Compound, Symmetry, System, measured, Functional, Result
CaF2-type platinum dialuminide, -, "(110) slab, 12.5 Å thick layer", "bulk PtAl2 (Fm-3m): band gap 0 eV (a metal, no gap)", DFT-PBEsol, theoretical band gap Eg 0.00 eV
Si3Ge2Sn, "P3m1, trigonal", "(11-20) slab, 4.0-Å-thick slab passivated with hydrogen", -, DFT-PBE, theoretical lowest direct band-gap energy E_dir 2.053 eV